Compound	Symmetry	System	Theory	Result
tetragonal CaLa₂Pd₂	P4/mbm, No. 127	(101)-oriented surface, 12.7 Å film	DFT-r2SCAN	mean NN distance 2.906 Å; film thickness measured between the outermost atomic centers 11.67 Å; minimum distance between any two atoms 2.775 Å
tetragonal BaPd₂InGe	P4/nmm, No. 129	(100)-oriented surface, 4.5 Å film	r2SCAN+D3(BJ)-ATM	work function φ 3.07 eV
rhombohedral ZnAlAsS	R3m, No. 160	(112̄0)-oriented surface, 5.9 Å film	DFT (LDA)	ionization potential 5.59 eV
dehydroxylated pyrophyllite (Al₂Si₄O₁₁)	P1̄, No. 2	2D sheet, 2 layers	r2SCAN+rVV10	EA 2.32 eV
hexagonal Ca₂Mg₃Zn	P6₃/mmc, No. 194	-	DFT-HSE06	density of states N(E) averaged over approximately E_F ± 0.4 eV 0.488 states/eV per atom
orthorhombic barium metagermanate	-	(100)-oriented surface, 4.6 Å film	rigid-ion Morse (force field)	surface energy per unit area 0.89 J/m²
tetragonal Lu₂Au₂Sn	P4₂/mnm, No. 136	-	DFT-PBEsol	bulk modulus 100 GPa
monoclinic Sr₅Sn₂	C2/c, No. 15	(001)-oriented surface, 8.4 Å film	DFT-r2SCAN	surface energy per unit area 0.61 J/m²